Calculated properties

Formula; System; Method; Remark; Quadrupole coupling C_Q of ¹⁷O [MHz]
amorphous InGaZnO4 cooled from the melt at 270 K/ps; "O atom (bonded to 2 In and 1 Ga; 3.14 Å from the defect) at an O vacancy (charge 0; the missing O was bonded to 2 In and 2 Zn; nearest metals Zn at 1.5 Å, Zn at 1.9 Å, In at 1.9 Å, In at 2.4 Å and Ga at 3.5 Å)"; HSE06 on r2SCAN geometries; "such values missed their lab check; a learned potential made the glass"; 4.88